Relaxed structures from a DFT study of the reaction O-SiH2(NMe2)* + H2O → O-SiH2(OH)* + HNMe2 (co-reactant's ligand exchange; following O-H* + SiH2(NMe2)2 → O-SiH2(NMe2)* + HNMe2; the grafted Si is bonded to one O of the surface) on α-cristobalite SiO2(101) with 4.9 single silanols per nm²

They can include metastable forms, forms that only their symmetry keeps from distorting, and reference structures, such as a clean host or a free molecule. Many lattices were held, and may come from another functional. Learned potentials proposed many of the starting structures, and made any amorphous part.

A slab (2 C, 25 H, 1 N, 65 O and 33 Si atoms), relaxed in r2SCAN+rVV10 with the first 40 atoms held:
126
Lattice="12.8567 0 0 -2.0524 12.6918 0 0 0 25" pbc="T T F"
H 7.08 2.814 6
H 3.353 5.987 6
H -0.375 9.16 6
H 8.755 12.333 6
H 1.73 0.184 6.474
H 10.859 3.357 6.474
H 7.132 6.53 6.474
H 3.405 9.703 6.474
O 5.86 1.102 7.332
O 2.133 4.275 7.332
O 11.262 7.448 7.332
O 7.535 10.621 7.332
Si 6.589 2.542 7.355
Si 2.862 5.715 7.355
Si -0.866 8.888 7.355
Si 8.264 12.061 7.355
Si 2.254 0.294 7.843
O 9.266 0.518 7.774
Si 11.383 3.467 7.843
O 5.539 3.691 7.774
Si 7.656 6.64 7.843
O 1.812 6.864 7.774
Si 3.929 9.813 7.843
O 10.942 10.037 7.774
O 0 2.816 7.898
O 9.129 5.989 7.898
O 5.402 9.162 7.898
O 1.675 12.335 7.898
Si 5.232 0.017 8.345
O 2.383 1.84 8.29
Si 1.505 3.19 8.345
O 11.512 5.013 8.29
Si 10.634 6.363 8.345
O 7.785 8.186 8.29
Si 6.907 9.536 8.345
O 4.058 11.358 8.29
O 7.806 2.577 8.414
O 4.078 5.75 8.414
O 0.351 8.923 8.414
O 9.48 12.096 8.414
Si 9.113 1.723 8.848
Si 1.648 8.062 8.85
Si 10.776 11.238 8.846
O 10.41 2.681 8.864
Si 5.379 4.891 8.856
O 6.679 5.85 8.863
O 2.951 9.022 8.869
O -0.77 12.185 8.87
O 1.543 3.863 9.804
O 10.689 7.024 9.812
O 6.906 10.167 9.837
O 5.217 0.601 9.856
O 1.436 7.458 10.332
O 10.522 10.664 10.333
O 8.973 1.152 10.351
O 5.211 4.305 10.353
O 0.233 2.111 11.228
O 9.22 5.35 11.183
Si 10.014 6.758 11.244
Si 0.917 3.581 11.256
O 5.48 8.552 11.327
Si 6.294 9.949 11.316
Si 4.643 0.438 11.357
O 1.8 11.719 11.492
O -0.174 4.725 11.6
O 8.992 7.957 11.58
O 3.641 1.656 11.694
O 5.319 11.176 11.708
Si 11.085 10.817 11.839
Si 9.509 1.403 11.86
Si 5.717 4.537 11.879
Si 1.952 7.621 11.856
O -0.306 10.144 11.919
O 3.428 7.004 12.032
O 10.979 0.787 12.111
O 7.19 3.911 12.111
O 9.615 2.972 12.223
O 5.851 6.11 12.215
Si 8.731 4.317 12.338
O 2.066 9.183 12.26
O -1.598 12.367 12.263
O 5.866 0.49 12.413
Si 12.541 1.094 12.371
O 2.091 3.688 12.353
O 11.171 6.753 12.376
Si 4.944 7.439 12.383
O 7.49 9.95 12.41
Si 1.19 10.529 12.383
Si -0.382 5.864 12.734
O 8.472 0.652 12.835
Si 3.383 2.819 12.808
O 0.91 6.837 12.82
Si 8.793 9.055 12.754
O 10.083 10.034 12.839
Si 5.145 12.353 12.808
O 4.681 3.788 12.866
O -0.07 1.77 13.832
O 8.954 5.024 13.794
O 4.992 8.01 13.896
O 1.203 11.024 13.947
H 0.854 1.798 14.137
H 9.862 4.984 14.133
O 2.957 2.213 14.237
O -0.754 5.166 14.16
H 8.701 7.367 14.221
O 8.501 8.311 14.169
H 5.849 8.232 14.279
O 4.943 11.787 14.305
H -0.337 4.32 14.361
H 9.001 12.043 14.5
H 1.018 10.339 14.598
H 3.576 1.588 14.71
H 1.999 12.313 14.867
H 9.884 1.512 15.085
H 5.377 0.299 15.183
O 4.431 0.375 15.358
H 8.515 10.581 15.39
C 8.607 11.667 15.454
H 6.139 10.006 15.683
Si 5.847 11.454 15.662
N 7.325 12.269 15.774
C 9.446 1.016 15.963
H 8.449 1.436 16.123
H 9.343 11.899 16.234
H 10.066 1.266 16.834
H 4.943 11.883 16.752

A slab (2 C, 25 H, 1 N, 65 O and 33 Si atoms), relaxed in r2SCAN+rVV10 with the first 40 atoms held:
126
Lattice="12.8567 0 0 -2.0524 12.6918 0 0 0 25" pbc="T T F"
H 7.08 2.814 6
H 3.353 5.987 6
H -0.375 9.16 6
H 8.755 12.333 6
H 1.73 0.184 6.474
H 10.859 3.357 6.474
H 7.132 6.53 6.474
H 3.405 9.703 6.474
O 5.86 1.102 7.332
O 2.133 4.275 7.332
O 11.262 7.448 7.332
O 7.535 10.621 7.332
Si 6.589 2.542 7.355
Si 2.862 5.715 7.355
Si -0.866 8.888 7.355
Si 8.264 12.061 7.355
Si 2.254 0.294 7.843
O 9.266 0.518 7.774
Si 11.383 3.467 7.843
O 5.539 3.691 7.774
Si 7.656 6.64 7.843
O 1.812 6.864 7.774
Si 3.929 9.813 7.843
O 10.942 10.037 7.774
O 0 2.816 7.898
O 9.129 5.989 7.898
O 5.402 9.162 7.898
O 1.675 12.335 7.898
Si 5.232 0.017 8.345
O 2.383 1.84 8.29
Si 1.505 3.19 8.345
O 11.512 5.013 8.29
Si 10.634 6.363 8.345
O 7.785 8.186 8.29
Si 6.907 9.536 8.345
O 4.058 11.358 8.29
O 7.806 2.577 8.414
O 4.078 5.75 8.414
O 0.351 8.923 8.414
O 9.48 12.096 8.414
Si 9.109 1.721 8.85
O 10.408 2.679 8.866
Si 5.378 4.89 8.852
O 6.679 5.848 8.866
Si 1.65 8.066 8.856
O 2.955 9.02 8.866
Si 10.778 11.237 8.853
O -0.774 12.191 8.866
O 5.232 0.639 9.846
O 1.519 3.862 9.804
O 10.662 7.01 9.822
O 6.931 10.17 9.826
O 5.196 4.286 10.342
O 10.553 10.664 10.344
O 8.942 1.146 10.35
O 1.456 7.499 10.357
O 0.105 2.163 11.218
Si 0.847 3.603 11.239
O 9.171 5.371 11.226
Si 4.582 0.408 11.308
Si 9.978 6.777 11.258
O 5.454 8.545 11.269
Si 6.264 9.946 11.273
O 1.749 11.686 11.296
O -0.198 4.789 11.573
O 8.97 7.992 11.587
O 5.269 11.181 11.583
O 3.594 1.63 11.691
Si 9.433 1.387 11.875
Si 5.672 4.527 11.871
Si 1.927 7.695 11.896
Si 11.067 10.861 11.869
O -0.327 10.216 12.045
O 10.899 0.777 12.149
O 3.398 7.073 12.13
O 9.543 2.958 12.231
O 7.14 3.911 12.15
O 5.798 6.101 12.189
O -1.65 12.426 12.246
O 2.023 3.669 12.339
O 2.043 9.252 12.309
O 5.773 0.418 12.432
Si 12.457 1.128 12.371
Si 8.686 4.318 12.364
O 11.129 6.778 12.397
Si 4.944 7.46 12.369
O 7.424 9.968 12.398
Si 1.195 10.631 12.413
Si -0.407 5.904 12.733
Si 8.746 9.103 12.749
O 8.368 0.629 12.828
Si 3.317 2.81 12.779
O 4.625 3.771 12.849
O 0.871 6.891 12.83
O 10.018 10.096 12.84
Si 5.086 12.275 12.753
O -0.14 1.823 13.823
O 8.917 4.991 13.833
O 5.141 8.054 13.866
O 1.307 11.31 13.862
H 0.775 1.788 14.149
O -0.756 5.165 14.145
H 5.44 0.992 14.208
O 2.89 2.227 14.227
H 9.832 4.966 14.152
H 6.046 8.218 14.165
O 8.403 8.368 14.161
O 4.915 11.56 14.172
H -0.377 4.289 14.29
H 8.742 7.475 14.292
H 2.02 11.07 14.52
H 3.613 1.802 14.738
O 5.24 1.283 15.116
H 3.266 8.667 15.129
H 5.81 2.047 15.259
H 1.585 9.045 15.562
Si 4.621 11.074 15.7
C 2.633 9.175 15.857
N 2.96 10.607 15.907
H 5.499 9.912 15.955
H 4.913 12.184 16.628
H 1.09 11.211 16.654
H 2.773 8.696 16.835
C 2.15 11.307 16.912
H 2.404 12.366 16.927
H 2.297 10.886 17.916

A slab (2 C, 25 H, 1 N, 65 O and 33 Si atoms), relaxed in r2SCAN+rVV10 with the first 40 atoms held:
126
Lattice="12.8567 0 0 -2.0524 12.6918 0 0 0 25" pbc="T T F"
H 7.08 2.814 6
H 3.353 5.987 6
H -0.375 9.16 6
H 8.755 12.333 6
H 1.73 0.184 6.474
H 10.859 3.357 6.474
H 7.132 6.53 6.474
H 3.405 9.703 6.474
O 5.86 1.102 7.332
O 2.133 4.275 7.332
O 11.262 7.448 7.332
O 7.535 10.621 7.332
Si 6.589 2.542 7.355
Si 2.862 5.715 7.355
Si -0.866 8.888 7.355
Si 8.264 12.061 7.355
Si 2.254 0.294 7.843
O 9.266 0.518 7.774
Si 11.383 3.467 7.843
O 5.539 3.691 7.774
Si 7.656 6.64 7.843
O 1.812 6.864 7.774
Si 3.929 9.813 7.843
O 10.942 10.037 7.774
O 0 2.816 7.898
O 9.129 5.989 7.898
O 5.402 9.162 7.898
O 1.675 12.335 7.898
Si 5.232 0.017 8.345
O 2.383 1.84 8.29
Si 1.505 3.19 8.345
O 11.512 5.013 8.29
Si 10.634 6.363 8.345
O 7.785 8.186 8.29
Si 6.907 9.536 8.345
O 4.058 11.358 8.29
O 7.806 2.577 8.414
O 4.078 5.75 8.414
O 0.351 8.923 8.414
O 9.48 12.096 8.414
Si 9.1 1.719 8.843
Si 5.381 4.89 8.85
O 10.41 2.667 8.869
O 6.68 5.85 8.867
Si 1.653 8.07 8.86
O 2.958 9.021 8.864
Si 10.775 11.237 8.853
O -0.775 12.191 8.868
O 5.291 0.658 9.824
O 1.514 3.784 9.849
O 10.687 7.005 9.824
O 6.926 10.179 9.825
O 8.837 1.137 10.322
O 5.206 4.283 10.339
O 10.538 10.662 10.343
O 1.488 7.543 10.382
O 9.285 5.291 11.214
O 1.788 11.653 11.187
Si 4.632 0.369 11.261
Si 0.916 3.568 11.331
Si 10.037 6.724 11.268
O 5.533 8.492 11.265
Si 6.301 9.916 11.286
O 0.137 2.157 11.421
O 3.605 1.571 11.606
O 8.989 7.902 11.616
O -0.069 4.797 11.679
O 5.275 11.104 11.66
Si 9.42 1.308 11.818
O 10.87 0.615 11.887
Si 5.736 4.491 11.857
Si 1.975 7.751 11.918
Si 11.072 10.834 11.862
O -0.303 10.21 11.976
O 7.213 3.887 12.081
O 9.599 2.864 12.215
O 5.82 6.055 12.219
O 3.443 7.122 12.154
Si 8.765 4.24 12.339
Si 1.199 10.672 12.346
O -1.668 12.385 12.296
O 5.779 0.38 12.405
Si 12.343 1.038 12.407
O 2.13 3.601 12.41
O 11.187 6.749 12.406
Si 5.006 7.439 12.385
O 2.074 9.306 12.361
O 7.488 9.935 12.383
Si 3.442 2.713 12.733
Si 8.782 9.043 12.75
O 8.388 0.573 12.824
O 4.718 3.692 12.833
Si -0.325 5.941 12.802
O 10.075 10.008 12.839
Si 5.077 12.257 12.774
O 0.929 6.96 12.867
O 1.254 11.495 13.74
O 8.98 4.908 13.813
O 12.198 1.548 13.923
O 5.245 8.037 13.875
H 3.156 1.016 14.146
H 6.165 8.176 14.145
O 3.194 1.987 14.187
H 9.882 4.854 14.161
O 8.414 8.332 14.172
O 4.902 11.573 14.225
O -0.644 5.284 14.251
H 8.763 7.444 14.315
H -0.039 2.147 14.377
H 1.904 11.248 14.476
H 0.002 4.657 14.622
H 1.863 2.836 15.008
H 3.566 9.114 14.969
O 1.012 3.234 15.298
H 1.86 9.021 15.444
C 2.843 9.413 15.73
Si 4.301 11.73 15.725
N 2.783 10.879 15.831
H 6.045 0.451 16.043
H 0.952 3.082 16.246
H 0.844 10.937 16.637
H 3.132 8.957 16.686
H 5.299 11.165 16.662
C 1.846 11.311 16.872
H 1.805 12.402 16.913
H 2.126 10.932 17.865

A slab (2 C, 23 H, 1 N, 64 O and 33 Si atoms), relaxed in r2SCAN+rVV10 with the first 40 atoms held:
123
Lattice="12.8567 0 0 -2.0524 12.6918 0 0 0 25" pbc="T T F"
H 7.08 2.814 6
H 3.353 5.987 6
H -0.375 9.16 6
H 8.755 12.333 6
H 1.73 0.184 6.474
H 10.859 3.357 6.474
H 7.132 6.53 6.474
H 3.405 9.703 6.474
O 5.86 1.102 7.332
O 2.133 4.275 7.332
O 11.262 7.448 7.332
O 7.535 10.621 7.332
Si 6.589 2.542 7.355
Si 2.862 5.715 7.355
Si -0.866 8.888 7.355
Si 8.264 12.061 7.355
Si 2.254 0.294 7.843
O 9.266 0.518 7.774
Si 11.383 3.467 7.843
O 5.539 3.691 7.774
Si 7.656 6.64 7.843
O 1.812 6.864 7.774
Si 3.929 9.813 7.843
O 10.942 10.037 7.774
O 0 2.816 7.898
O 9.129 5.989 7.898
O 5.402 9.162 7.898
O 1.675 12.335 7.898
Si 5.232 0.017 8.345
O 2.383 1.84 8.29
Si 1.505 3.19 8.345
O 11.512 5.013 8.29
Si 10.634 6.363 8.345
O 7.785 8.186 8.29
Si 6.907 9.536 8.345
O 4.058 11.358 8.29
O 7.806 2.577 8.414
O 4.078 5.75 8.414
O 0.351 8.923 8.414
O 9.48 12.096 8.414
Si 9.108 1.721 8.849
O 10.409 2.677 8.865
Si 5.377 4.889 8.854
O 6.679 5.847 8.867
Si 1.652 8.068 8.862
O 2.958 9.018 8.865
Si 10.775 11.238 8.851
O -0.773 12.188 8.868
O 5.285 0.647 9.827
O 1.538 3.828 9.826
O 10.664 7.007 9.823
O 6.903 10.165 9.832
O 8.93 1.15 10.348
O 5.178 4.283 10.341
O 10.522 10.671 10.341
O 1.463 7.545 10.383
O 0.082 2.15 11.226
O 9.167 5.354 11.209
O 1.768 11.641 11.192
Si 4.593 0.371 11.253
Si 0.871 3.566 11.266
Si 9.977 6.757 11.255
O 5.478 8.514 11.304
Si 6.26 9.933 11.292
O 3.556 1.574 11.555
O -0.143 4.777 11.602
O 8.969 7.97 11.591
O 5.253 11.148 11.642
Si 9.405 1.387 11.877
Si 5.643 4.486 11.88
Si 1.912 7.735 11.933
Si 11.043 10.856 11.861
O -0.34 10.224 11.996
O 10.866 0.762 12.148
O 7.127 3.901 12.129
O 9.532 2.956 12.242
O 5.735 6.053 12.238
O 3.382 7.121 12.181
O -1.678 12.417 12.263
O 5.728 0.399 12.409
Si 12.42 1.117 12.372
O 2.027 3.561 12.399
Si 8.666 4.314 12.355
O 11.129 6.746 12.391
Si 4.943 7.449 12.412
O 2.006 9.286 12.392
O 7.443 9.967 12.394
Si 1.168 10.673 12.36
Si 3.341 2.669 12.731
Si -0.398 5.896 12.748
O 8.332 0.637 12.822
O 4.609 3.672 12.829
Si 8.746 9.083 12.75
O 10.027 10.068 12.845
Si 5.041 12.294 12.764
O 0.856 6.912 12.85
O 1.232 11.507 13.745
O -0.193 1.811 13.83
O 8.887 5.014 13.814
O 5.181 8.039 13.905
H 3.176 0.913 14.08
H 0.722 1.777 14.149
O 3.025 1.874 14.12
H 9.795 4.976 14.151
O -0.745 5.157 14.159
H 6.098 8.198 14.172
O 8.395 8.346 14.16
O 4.886 11.6 14.213
H -0.41 4.261 14.28
H 8.697 7.435 14.27
H 1.893 11.282 14.489
H 3.567 9.189 15.06
H 1.86 9.104 15.528
Si 4.279 11.832 15.704
C 2.837 9.516 15.803
N 2.76 10.985 15.834
H 6.027 0.567 15.951
H 0.819 11.072 16.632
H 5.271 11.301 16.668
H 3.123 9.108 16.781
H 1.769 12.553 16.841
C 1.818 11.461 16.853
H 2.097 11.13 17.862

A slab (18 H, 65 O and 33 Si atoms), relaxed in r2SCAN+rVV10 with the first 40 atoms held:
116
Lattice="12.8567 0 0 -2.0524 12.6918 0 0 0 25" pbc="T T F"
H 7.08 2.814 6
H 3.353 5.987 6
H -0.375 9.16 6
H 8.755 12.333 6
H 1.73 0.184 6.474
H 10.859 3.357 6.474
H 7.132 6.53 6.474
H 3.405 9.703 6.474
O 5.86 1.102 7.332
O 2.133 4.275 7.332
O 11.262 7.448 7.332
O 7.535 10.621 7.332
Si 6.589 2.542 7.355
Si 2.862 5.715 7.355
Si -0.866 8.888 7.355
Si 8.264 12.061 7.355
Si 2.254 0.294 7.843
O 9.266 0.518 7.774
Si 11.383 3.467 7.843
O 5.539 3.691 7.774
Si 7.656 6.64 7.843
O 1.812 6.864 7.774
Si 3.929 9.813 7.843
O 10.942 10.037 7.774
O 0 2.816 7.898
O 9.129 5.989 7.898
O 5.402 9.162 7.898
O 1.675 12.335 7.898
Si 5.232 0.017 8.345
O 2.383 1.84 8.29
Si 1.505 3.19 8.345
O 11.512 5.013 8.29
Si 10.634 6.363 8.345
O 7.785 8.186 8.29
Si 6.907 9.536 8.345
O 4.058 11.358 8.29
O 7.806 2.577 8.414
O 4.078 5.75 8.414
O 0.351 8.923 8.414
O 9.48 12.096 8.414
Si 10.775 11.239 8.846
Si 9.11 1.721 8.852
O 10.411 2.678 8.864
Si 5.379 4.892 8.854
O 6.679 5.85 8.864
Si 1.65 8.063 8.852
O 2.951 9.024 8.869
O -0.769 12.184 8.871
O 5.209 0.614 9.843
O 1.561 3.85 9.813
O 10.693 7.024 9.812
O 6.898 10.178 9.832
O 5.21 4.3 10.348
O 1.454 7.467 10.341
O 10.514 10.666 10.333
O 8.961 1.155 10.358
O 0.243 2.099 11.225
O 9.241 5.34 11.184
Si 10.029 6.751 11.249
Si 4.661 0.452 11.35
Si 0.934 3.564 11.265
O 5.49 8.555 11.326
Si 6.301 9.954 11.317
O 1.852 11.718 11.524
O -0.151 4.713 11.606
O 9.008 7.947 11.596
O 3.638 1.649 11.691
O 5.322 11.173 11.727
Si 11.085 10.816 11.835
Si 9.512 1.392 11.867
Si 5.729 4.536 11.868
Si 1.964 7.627 11.87
O -0.298 10.15 11.892
O 10.984 0.773 12.083
O 7.201 3.908 12.096
O 3.443 7.021 12.059
O 9.62 2.961 12.235
O 5.863 6.108 12.2
Si 8.74 4.31 12.337
O 2.063 9.189 12.283
O -1.589 12.362 12.269
O 5.914 0.559 12.358
Si 12.539 1.083 12.363
O 2.091 3.651 12.387
O 11.193 6.745 12.373
Si 4.968 7.442 12.389
O 7.513 9.957 12.388
Si 1.188 10.535 12.382
Si -0.364 5.854 12.739
Si 3.408 2.807 12.811
O 0.925 6.83 12.825
Si 8.8 9.057 12.758
O 10.099 10.028 12.845
Si 5.146 12.37 12.802
O 8.5 0.628 12.859
O 4.694 3.788 12.858
O -0.09 1.768 13.824
O 8.951 5.025 13.79
O 5.058 8.005 13.903
O 1.14 11.046 13.947
H 9.851 4.972 14.147
H 0.821 1.762 14.159
O -0.734 5.154 14.163
H 8.701 7.389 14.244
O 8.479 8.326 14.173
O 3.041 2.18 14.256
H -0.356 4.283 14.337
H 5.931 8.216 14.255
O 4.871 11.795 14.284
H 0.702 10.45 14.563
H 3.688 1.597 14.703
H 2.036 12.214 14.826
O 4.652 0.194 15.268
Si 4.118 12.361 15.625
H 6.88 0.843 16.166
H 4.075 11.232 16.574

A slab (18 H, 65 O and 33 Si atoms), relaxed in r2SCAN+rVV10 with the first 40 atoms held:
116
Lattice="12.8567 0 0 -2.0524 12.6918 0 0 0 25" pbc="T T F"
H 7.08 2.814 6
H 3.353 5.987 6
H -0.375 9.16 6
H 8.755 12.333 6
H 1.73 0.184 6.474
H 10.859 3.357 6.474
H 7.132 6.53 6.474
H 3.405 9.703 6.474
O 5.86 1.102 7.332
O 2.133 4.275 7.332
O 11.262 7.448 7.332
O 7.535 10.621 7.332
Si 6.589 2.542 7.355
Si 2.862 5.715 7.355
Si -0.866 8.888 7.355
Si 8.264 12.061 7.355
Si 2.254 0.294 7.843
O 9.266 0.518 7.774
Si 11.383 3.467 7.843
O 5.539 3.691 7.774
Si 7.656 6.64 7.843
O 1.812 6.864 7.774
Si 3.929 9.813 7.843
O 10.942 10.037 7.774
O 0 2.816 7.898
O 9.129 5.989 7.898
O 5.402 9.162 7.898
O 1.675 12.335 7.898
Si 5.232 0.017 8.345
O 2.383 1.84 8.29
Si 1.505 3.19 8.345
O 11.512 5.013 8.29
Si 10.634 6.363 8.345
O 7.785 8.186 8.29
Si 6.907 9.536 8.345
O 4.058 11.358 8.29
O 7.806 2.577 8.414
O 4.078 5.75 8.414
O 0.351 8.923 8.414
O 9.48 12.096 8.414
Si 9.11 1.722 8.847
O 10.409 2.679 8.864
Si 5.379 4.892 8.854
O 6.679 5.851 8.866
Si 1.65 8.066 8.852
O 2.955 9.018 8.869
Si 10.777 11.238 8.853
O -0.773 12.189 8.867
O 5.265 0.625 9.841
O 1.539 3.838 9.821
O 10.669 7.019 9.816
O 6.895 10.165 9.834
O 8.945 1.143 10.342
O 1.44 7.484 10.345
O 10.544 10.668 10.346
O 5.195 4.311 10.352
O 0.128 2.136 11.227
O 9.167 5.376 11.2
Si 9.982 6.775 11.249
Si 4.608 0.393 11.295
Si 0.879 3.571 11.263
O 5.456 8.55 11.328
Si 6.261 9.96 11.302
O 1.747 11.682 11.296
O 3.598 1.618 11.604
O -0.164 4.759 11.599
O 8.978 7.99 11.585
O 5.272 11.184 11.663
Si 9.441 1.403 11.862
Si 5.677 4.522 11.886
Si 1.913 7.673 11.881
Si 11.065 10.847 11.87
O -0.324 10.201 12.02
O 10.898 0.769 12.132
O 7.152 3.918 12.135
O 3.386 7.048 12.103
O 9.572 2.977 12.197
Si 8.697 4.324 12.347
O 5.786 6.094 12.251
O 2.046 9.23 12.288
O -1.648 12.407 12.268
O 5.758 0.423 12.435
Si 12.454 1.109 12.374
O 2.042 3.609 12.388
O 11.137 6.757 12.382
Si 4.919 7.446 12.386
O 7.446 9.975 12.399
Si 1.197 10.607 12.383
Si 3.359 2.74 12.749
Si -0.405 5.885 12.74
O 8.366 0.683 12.818
O 4.629 3.74 12.841
O 0.869 6.88 12.831
Si 8.751 9.091 12.754
O 10.035 10.071 12.849
Si 5.082 12.335 12.792
O -0.167 1.804 13.83
O 8.934 5.004 13.81
O 5.039 8.045 13.906
O 1.354 11.249 13.862
H 9.843 4.961 14.143
H 0.741 1.761 14.167
O 3.001 2.02 14.166
O -0.768 5.167 14.156
H 5.938 8.154 14.248
O 8.388 8.352 14.157
H 3.407 1.163 14.347
H -0.386 4.297 14.326
H 8.753 7.472 14.307
O 4.995 11.694 14.256
H 1.905 10.709 14.468
H 3.663 9.093 14.806
O 3.292 9.869 15.264
Si 4.421 11.013 15.612
H 5.568 10.412 16.323
H 3.713 12.025 16.416

A slab (18 H, 65 O and 33 Si atoms), relaxed in r2SCAN+rVV10 with the first 40 atoms held:
116
Lattice="12.8567 0 0 -2.0524 12.6918 0 0 0 25" pbc="T T F"
H 7.08 2.814 6
H 3.353 5.987 6
H -0.375 9.16 6
H 8.755 12.333 6
H 1.73 0.184 6.474
H 10.859 3.357 6.474
H 7.132 6.53 6.474
H 3.405 9.703 6.474
O 5.86 1.102 7.332
O 2.133 4.275 7.332
O 11.262 7.448 7.332
O 7.535 10.621 7.332
Si 6.589 2.542 7.355
Si 2.862 5.715 7.355
Si -0.866 8.888 7.355
Si 8.264 12.061 7.355
Si 2.254 0.294 7.843
O 9.266 0.518 7.774
Si 11.383 3.467 7.843
O 5.539 3.691 7.774
Si 7.656 6.64 7.843
O 1.812 6.864 7.774
Si 3.929 9.813 7.843
O 10.942 10.037 7.774
O 0 2.816 7.898
O 9.129 5.989 7.898
O 5.402 9.162 7.898
O 1.675 12.335 7.898
Si 5.232 0.017 8.345
O 2.383 1.84 8.29
Si 1.505 3.19 8.345
O 11.512 5.013 8.29
Si 10.634 6.363 8.345
O 7.785 8.186 8.29
Si 6.907 9.536 8.345
O 4.058 11.358 8.29
O 7.806 2.577 8.414
O 4.078 5.75 8.414
O 0.351 8.923 8.414
O 9.48 12.096 8.414
Si 9.111 1.722 8.846
O 10.41 2.679 8.866
Si 5.378 4.891 8.855
O 6.68 5.848 8.866
Si 1.649 8.064 8.858
O 2.952 9.022 8.866
Si 10.775 11.237 8.851
O -0.771 12.186 8.869
O 1.543 3.857 9.808
O 10.677 7.018 9.815
O 6.92 10.168 9.831
O 5.227 0.62 9.854
O 8.945 1.149 10.347
O 5.204 4.293 10.348
O 10.514 10.667 10.336
O 1.458 7.484 10.353
O 0.206 2.107 11.213
O 9.215 5.345 11.196
Si 4.633 0.397 11.335
Si 0.898 3.57 11.251
Si 10.009 6.756 11.253
O 5.49 8.527 11.301
Si 6.298 9.925 11.297
O 1.835 11.665 11.43
O -0.177 4.721 11.603
O 8.99 7.955 11.601
O 3.629 1.594 11.744
O 5.306 11.154 11.656
Si 11.082 10.818 11.844
Si 9.494 1.387 11.853
Si 5.713 4.521 11.873
Si 1.947 7.654 11.892
O -0.312 10.147 11.907
O 10.959 0.76 12.075
O 7.184 3.897 12.112
O 3.427 7.04 12.088
O 9.6 2.952 12.224
O 5.832 6.089 12.217
Si 8.727 4.305 12.344
O 2.045 9.206 12.322
O -1.603 12.373 12.257
O 5.856 0.46 12.425
Si 12.513 1.082 12.352
O 2.076 3.648 12.354
O 11.169 6.748 12.38
Si 4.959 7.441 12.392
O 7.48 9.954 12.397
Si 1.164 10.558 12.422
Si -0.383 5.862 12.74
O 8.461 0.622 12.831
Si 3.372 2.803 12.804
O 0.909 6.827 12.824
Si 8.783 9.068 12.762
O 10.068 10.047 12.843
Si 5.161 12.302 12.771
O 4.681 3.75 12.857
O -0.133 1.781 13.809
O 8.948 4.995 13.805
O 5.1 8.028 13.893
O 1.037 11.098 13.932
H 5.153 0.649 14.139
H 9.858 4.961 14.141
H 0.768 1.749 14.167
O -0.758 5.149 14.157
H 5.992 8.196 14.222
O 8.442 8.342 14.176
O 4.966 11.668 14.247
O 2.944 2.233 14.264
H -0.378 4.279 14.327
H 8.739 7.431 14.29
H 1.632 11.755 14.326
H 3.543 1.69 14.797
O 4.895 0.309 15.019
Si 4.12 12.079 15.581
H 3.564 10.888 16.239
H 7.013 0.194 16.486
